Calculated properties

Zn2HgS3 (P1); DFT (PBEsol); volume: 19.0 Å³/atom
Cs3BiO4 (Imm2, orthorhombic); B1WC; theoretical smallest direct gap: 3.570 eV
ilmenite-type magnesium metastannate (R-3, rhombohedral); HSE06 hybrid DFT; theoretical band gap: 4.57 eV [observed: MgSnO3 (phase not stated): optical gap = 3.38 eV (film, direct allowed, spray-deposited from 1:1 Mg:Sn solution, annealed at 500 C, Tauc plot)]
Au5Li4 (I4/mmm, tetragonal); r2SCAN meta-GGA; density of states within about 0.2 eV of the Fermi level: 0.329 states/eV per atom